W-site Si at the symmetric tilt grain boundary with (112) boundary plane and [1-10] tilt axis in C11b WSi2, substituting on the most compressed W site, one antisite atom per 0.82 nm²
functional: DFT (r2SCAN)
remark: not checked against measurements; the antisite atom relaxes over 1 Å off that site
solute segregation energy, referenced to a substitutional site in bulk WSi2 (negative values favour segregation): -2.28 eV

fluorosilicate glass (SiOF) with 7% F (modelled as Si36F8O68), reaction Si-F + H2 → Si-H + HF of one molecule with one Si-F bond, at one 1.58 Å bond picked for a low product, with the attacked Si bonded to 1 F and 3 O, and the leaving F to 1 Si
functional: r2SCAN on r2SCAN+rVV10 geometries
remark: not checked against measurements; the glass is a bond-switching model
encounter complex energy relative to the infinitely separated molecule and glass: 0.16 eV

bixbyite In2O3, indium-site vacancy, charge +2, spin 3/2, on the In site with 6 O at a mean 2.19 Å, about C2 symmetry, nucleus: In with 6 O at 2.10 to 2.27 Å, 2.27 Å from the atom with the most spin, mean of 2 alike
functional: r2SCAN on HSE06 geometries
remark: a lower, rearranged state exists; the state is in doubt; the ground state is unsure
e²Qq/h of ¹¹⁵In: 122 MHz
Voronoi atomic spin population ρ: -0.005 electrons

methylated amorphous SiO2 (a model of SiOCH), with 2.8 Si-CH3 and 1.4 OH per nm², carrying the product of O-H* + Mo(NtBu)2(NMe2)2 → O-Mo(NtBu)2(NMe2)* + HNMe2, reaction Mo(NtBu)2(NMe2)* + H2 → MoH(NtBu)(NHtBu)(NMe2)*, surface cell area 1.45 nm², p = 10 Pa
functional: transition-state theory on optB88-vdW//r2SCAN+rVV10
remark: not checked against measurements; one patch of a glass that a learned potential made; the reference surface relaxed to a lower form; the slab may have a lower form; with estimated vibrations
log10 of the first-order rate constant for reaction of the adsorbed species, in s⁻¹, at 250 °C: -4.3

N-doped tetragonal (P42/nmc) Hf0.5Zr0.5O2 with N on 3.12% of anion sites and charge-compensating O vacancies on 1.56% of O sites, stress-free, Hf16Zr16O61N2 SQS supercell, one configuration
functional: DFT-PBEsol
remark: not checked against measurements
shortest lattice parameter of the pseudocubic cell: 5.063 Å
intermediate pseudo-cubic cell parameter: 5.068 Å
max(apc, bpc, cpc): 5.154 Å

W(C2H4)F5* → WF5* + C2H4* on W(110)
functional: harmonic transition-state theory on RPBE//rev-vdW-DF2
remark: the saddle is mainly another motion than the bond's breaking
log10 of the reverse reaction rate per site in s⁻¹ at unit coverages and 300 °C: -0.5

dissociation step *CHC → *CH + *C on the (111) facet of NiSi terminated by both Ni and Si
functional: optB88-vdW//rev-vdW-DF2
remark: the same calculation in rev-vdW-DF2 missed its lab check; the saddle has no imaginary mode on a rigid slab; the surface itself rearranges; the barrier may be too low, as DFT didn't follow the whole path
barrier height from the adsorbed reactant to the transition state: 1.57 eV

an isolated pair of neutral In and Pb atoms, lowest electronic state found
functional: scalar-relativistic r2SCAN
E_HOMO at R = 0.9 Å: -1.54 eV
E_HOMO at R = 1 Å: -2.85 eV
E_HOMO at R = 1.1 Å: -5.93 eV
E_HOMO at R = 1.2 Å: -6.08 eV
E_HOMO at R = 1.3 Å: -5.77 eV
E_HOMO at R = 1.4 Å: -5.43 eV

orthorhombic TiCuGe (space group Pnma), r2SCAN-relaxed structure, b < a < c
functional: r2SCAN + SOC
areal ballistic conductance for transport normal to the (111) plane: 0.363 ×10¹⁵ S/m²

amorphous indium gallium zinc oxide with an atomic ratio of In:Ga:Zn = 2:3:1, O atom (bonded to 3 In and 1 Ga; 3.17 Å from the defect) at an O vacancy holding two H (charge +2; as one H on metal and a hydroxyl; the missing O was bonded to 2 In, 1 Ga and 1 Zn; nearest metals Ga at 1.8 Å, In at 2.2 Å, Zn at 2.5 Å, In at 2.5 Å and In at 3.6 Å)
functional: HSE06 on r2SCAN geometries
remark: such values missed their lab check; a learned potential made the glass; the sign means little, as η is near 1
¹⁷O quadrupolar coupling constant C_Q: 2.40 MHz

non-crystalline In-Ga oxide of metal composition In:Ga = 2:1, O atom (bonded to 4 In; 3.78 Å from the defect) at interstitial H (charge -1; as H on metal; nearest metals In at 1.9 Å, In at 1.9 Å, In at 2.8 Å, In at 3.0 Å and In at 3.3 Å)
functional: DFT (r2SCAN)
remark: not checked against measurements; a learned potential made the glass; usually not the lowest form at this charge; includes a lasting rearrangement of the glass; without the cell's charged background, about 0.2 eV higher per unit of positive charge; with the core hole its sign may differ
initial-state O 1s core-level binding energy shift relative to the O average in the defect-free film: 0.08 eV
initial-state oxygen 1s core-electron binding energy minus that of the same atom without the defect: -0.02 eV

an isolated pair of neutral S and Ar atoms, lowest electronic state found, relative to the separate atoms
functional: scalar-relativistic r2SCAN
remark: not checked against measurements
interaction energy ΔE_int at 1 Å: 82.13 eV
interaction energy ΔE_int at 1.1 Å: 52.03 eV
interaction energy ΔE_int at 1.2 Å: 32.87 eV
interaction energy ΔE_int at 1.3 Å: 20.80 eV
interaction energy ΔE_int at 1.4 Å: 13.23 eV
interaction energy ΔE_int at 1.5 Å: 8.504 eV

gaseous HfCl, name: hafnium monochloride
functional: binary-encounter-Bethe (BEB) theory on Hartree-Fock orbitals with an ωB97M-V threshold
remark: not checked against measurements; its ionization threshold is unsure; Hartree-Fock's electronic state may differ from DFT's
total EI cross section (50 eV): 8.95 Å²
total EI cross section (70 eV): 8.85 Å²
total EI cross section (100 eV): 8.18 Å²
total EI cross section (200 eV): 6.11 Å²
total EI cross section (500 eV): 3.44 Å²
total EI cross section (1000 eV): 2.05 Å²

amorphous MoO3 with 4.1 OH per nm² (a model of molybdenum's native oxide), reaction SiMe3(NMe2) → SiMe3* + NMe2* (SiMe3(NMe2) = (dimethylamino)trimethylsilane), 1.46 nm² cell
functional: optB88-vdW//r2SCAN+rVV10
remark: r2SCAN+rVV10 missed its lab check on barriers; one patch of a glass that a learned potential made
saddle-point energy relative to the isolated reactants: 0.13 eV

bare Si(100), with buckled dimers (p(2×2)), N atom (bonded to 2 C and Sn; N-C 1.45 Å, N-Sn 2.04 Å) of intact adsorbed Sn(NMe2)4, coverage 0.85 per nm²
functional: r2SCAN+rVV10
remark: at best metastable, as a reacted form is lower
perpendicular height above the outermost heavy atom of the adsorbate-free substrate: 4.6 Å

cubic Sc2O3, chlorine at an interstitial site
functional: DD-RSH-CAM
remark: a lower state may be missing; a further charge may be stable; this method missed its lab check
maximum stable charge state, q_max: 3 e
minimum stable charge q_min: -1 e